Simulation summary

Compound & Space group & Case & Functional & Result \\
\hline
chalcopyrite BeGeN₂ & - & under biaxial strain of +2.4% in the (001) plane & r²SCAN & mean atomic volume 9.5 Å3/atom \\
tetragonal HfNb₃Ru₂Zn₂ & I4mm, no. 107 & - & HSE06 & E_form -0.21 eV per atom \\
r-boron nitride & - & under biaxial strain of -1% in the (0001) plane & r²SCAN+rVV10 & lowest q = 0 optical phonon frequency ν_opt (minus sign if imaginary) 756.5 cm-1 \\
rhombohedral Nb₃Pt₂V₃ & R32, no. 155 & - & SevenNet-0 (machine-learned potential) & mean atomic volume 15.8 Å3/atom \\
hexagonal PtSiTi & P6₃mc, no. 186 & - & PET-MAD-S 1.6 (machine-learned potential) & Debye temperature Θ_D from the average sound velocity 374.6 K \\
tetragonal NbRu₃ & I4/mmm, no. 139 & - & optB88-vdW & mean atomic volume 15.0 Å3/atom \\
HfSnO4 & Cmmm & +1% biaxial strain in the (001) plane & PBEsol & energy relative to the unstrained structure 2.432 meV/atom; avg. in-plane stress (+ = tension) 3.331 GPa \\
Ba3PbZr2O9 & P-3m1 & - & vdW-DF3-opt2 & calculated energy band gap 2.74 eV \\
Nb3Mo3PtAl & Pmm2 & - & PET-OMat-S (machine-learned potential) & Voigt–Reuss–Hill shear modulus 75.77 GPa; Young's modulus (Voigt–Reuss–Hill average) 200.7 GPa; VRH Poisson's ratio 0.325; aggregate compressional wave velocity V_P 5.433 km/s; shear sound speed (polycrystalline) 2.769 km/s; Debye temperature Θ_D from the average sound velocity 362.4 K \\
Y2O2Te & I4/mmm & +0.8% biaxial strain in the (110) plane & HSE06+BSE & binding energy of the first direct exciton 0.370 eV; excitation energy of the lowest-lying bright excitonic state 2.638 eV; index of refraction at 589 nm (excitons included) 2.995 \\
LiTiRhGe & F-43m & - & r²SCAN & mean atomic volume 13.6 Å3/atom \\
orthorhombic Nb₂P₄WZr & Pmm2, no. 25 & - & PET-OMat-S (machine-learned potential) & E_form -0.89 eV per atom \\
tetragonal ordered HfZn₀.₅Cd₀.₅ & P4/mmm, no. 123 & lattice parameters set to Hf₂ZnIn values & PBEsol & ρ_ph(300 K) in the ab plane 21.30 μΩ·cm; c-axis ρ_e-ph at 300 K 48.95 μΩ·cm; electron-phonon coupling constant λ 0.638; electronic mean free path at T = 300 K 4.291 nm \\
rhombohedral C₂HfW₂ & R-3m, no. 166 & - & PBEsol & elastic stiffness constant C33 520.6 GPa; elastic stiffness constant C44 167.4 GPa; ħω_p (directional average) 6.215 eV; ħω_p,ab 6.219 eV; Drude ħω_p (c-axis component) 6.209 eV; (ρλ)_avg over directions 8.392 10⁻¹⁶ Ω m² \\
cubic BaCdPt₄ & F-43m, no. 216 & - & r²SCAN & volumetric mass density 14.56 g cm⁻³; ⟨d_NN⟩ 2.894 Å; unit cell dimension a 7.774 Å; average distance from the Cd site to its 16 nearest neighbors 3.257 Å \\
orthorhombic Li₂S₃Si & Cmc2₁, no. 36 & under an applied pressure of 8 GPa & HSE06 & mean atomic volume 16.9 Å3/atom \\